Computed values

According to r²SCAN+rVV10, the reaction Si2H5* + H* → SiH2* + SiH4(g) (elimination from an adsorbed fragment; the group's SiH3 leaves with the other site's H, and its Si atom bonds to that site) at the two atoms of one dimer (Ge-Si2H5 and Ge-H) on otherwise H-terminated Si(001)-(2×1) (surface cell area 2.36 nm²) (remark: not checked against measurements; a lower path may exist) has an activation barrier of 2.32 eV, a reverse activation energy from the adsorbed products of 1.36 eV and an overall activation energy, largest rise from any state to a later one, with desorption included of 2.32 eV.

According to RPBE//r²SCAN+rVV10, the reaction O-Zr(C5H5)(NMe2)2* + NH2 → O-Zr(C5H5)(NMe2)(NMeCH2)* + NH3 (hydrogen abstraction by a radical; following O-H* + ZrCp(NMe2)3 → O-Zr(C5H5)(NMe2)2* + HNMe2; the grafted Zr is bonded to one O of the surface) on (101) surface of α-cristobalite SiO₂ with 4.9 Q³ silanols per nm² (1.63 nm² surface cell) (remark: not checked against measurements; depends by tenths of an eV on whether the radical is hydrogen-bonded; depends on whether the radical takes a hydrogen bond) has an energy barrier relative to the adsorbed reactants of 0.03 eV, an ETS relative to the separated reactants of -0.04 eV, a reverse activation energy relative to the adsorbed products of 1.17 eV and an overall activation energy (maximum energy increase from any state to any later state, including desorption) of 0.28 eV.

At the r²SCAN+rVV10 level, the etch step (*Si)2(*SiH)Si(NH2) + HF(g) + H2O(g) → (*Si)(*SiH)SiF(NH2) + *SiH + H2O(g) (HF breaking the Si-Si back bond, with H2O as the proton's relay) on NH₂/H-terminated Si(100)-(2×1) (one of each per dimer, all NH₂ on one side of the row) (1.18 nm² supercell) (remark: this method missed its lab check on barriers) shows an activation barrier relative to the adsorbed reactants of 1.96 eV, a barrier height relative to the separated reactants of 0.63 eV and a reverse activation energy relative to the adsorbed products of 1.78 eV.

According to RPBE//r²SCAN+rVV10, the reaction N-H* + N-HfCl3* → (N)2HfCl2* + HCl (later ligand exchange; following N-H* + HfCl4 → N-HfCl3* + HCl; the grafted Hf is bonded to one N and three NH2 of the surface) on β-Si3N4(0001) with 6.0 NH2 and 6.0 NH per nm² (1.50 nm² cell) (remark: r2SCAN+rVV10 missed its lab check on barriers) has an activation barrier of 0.95 eV, a reverse activation energy from the adsorbed products of 0.16 eV and an overall activation energy, largest rise from any state to a later one, with desorption included of 0.95 eV.

At the RPBE//r²SCAN+rVV10 level, the ligand transfer O* + COF2 → O-COF* + F*, which hands F to a top Hf atom (originally bonded to 5 O) on clean a-HfO₂ (surface unit cell of 1.19 nm²) (remark: not checked against measurements; one patch of a glass that a learned potential made) shows an activation barrier relative to the adsorbed state of 0.13 eV, a TS energy relative to separated reactants of -0.83 eV and a reverse activation barrier, Ea,rev of 1.17 eV.